Simulation summary

Formula & Symmetry & System & Method & Result \\
\hline
Ba$_{3}$YScS$_{6}$ & R$\bar{3}$c, #167 & (01$\bar{1}$2) surface plane, terminated by half a layer of BaY, with S beneath, from the bulk band edges & HSE06 & ionization energy 4.03 eV \\
Na$_{2}$Mg(H$_{2}$P$_{2}$O$_{7}$)$_{2}$·4H$_{2}$O & P2$_{1}$/m, #11 & - & r2SCAN+rVV10 & exfoliation energy without relaxing the layer 73.4 meV/Å²; layer spacing in the crystal 7.00 Å; shortest contact between layers 1.53 Å \\
AgCuCdSiS$_{4}$ & I$\bar{4}$, #82 & Li$_{Cd}$ defect & r2SCAN with HSE06 band edges & transition level above valence band (0/-1) 0.15 eV; transition level below conduction band (0/-1) 1.97 eV \\
CaNiCoF6 & P42nm & (110) surface, ending in 2 F over F & r2SCAN+U & surface energy 0.61 J/m² \\